First-principles data

At the DFT (r2SCAN) level, Ba2Au3Bi (Fmmm) shows an interband ε_2 at 3 eV of 8.3 and an interband ε_2 at 5 eV of 5.7.
At the DFT (r2SCAN) level, Pd₅Sn₂ (Cccm) shows an average interband ε₂ between 800 and 2500 nm of 50.
According to r²SCAN+U, BaAcFeO₄ (I4mm) has a nearest-neighbour Fe–O distance of 2.00 angstrom, a nearest-neighbour Ba–O distance of 2.59 angstrom and a nearest-neighbour Ac–O distance of 2.60 angstrom.
At the r²SCAN+rVV10 level, Ca₂Ga₂O₂Se₃ (P-3m1) shows a Bader partial charge averaged over Ca sites of 1.54 e, a Bader partial charge averaged over Ga sites of 1.32 e, a Bader partial charge averaged over O sites of -1.38 e and a Bader partial charge averaged over Se sites of -0.99 e.
According to hybrid DFT (HSE06), EuGa₂Sb₂O₇ (R32) has a theoretical smallest direct gap of 1.43 eV.
At the DFT (r2SCAN) level, NiPdZnGa (F-43m) shows an interband ε_2 at 0.5 eV of 17, an interband ε_2 at 0.75 eV of 5.2, an interband ε_2 at 1 eV of 3.8, an interband ε_2 at 1.25 eV of 5.6, an interband ε_2 at 1.5 eV of 7.6 and an interband ε_2 at 2 eV of 7.0.
According to DFT (r2SCAN), TiNiRhGe (I-4m2) has a density of states at the Fermi level of 0.15 per eV per atom.
According to DFT (r2SCAN), Zr₄Fe₃Rh (Pmmm) has a spontaneous magnetization of 0.20 T and a degree of spin polarisation at the Fermi energy of -17 %.